Computed values

| Compound | Space group | Theory | Result |
|---|---|---|---|
| vanadium tin antimonide (V5Sn2Sb) | #140 | r2SCAN | volume 17.9 Å³/atom |
| silver copper oxide (Ag2Cu3O6) | #2 | r2SCAN | magnetic moment 0.00 μB/atom |
| TaReB4 | P-6m2 | r2SCAN | formation energy -0.42 eV/atom |
| intermetallic Ti2CrMn | #225 | r2SCAN | largest atomic moment 2.41 μB; magnetisation 0.56 T; size of the spin polarisation at Fermi level 75 %; lead of parallel spins over the best other order 37 meV per magnetic atom |